Computed values

rhombohedral AgPt2Mg4 (R-3m) was studied in DFT (PBEsol), where its theoretical band gap equals 0.00 eV.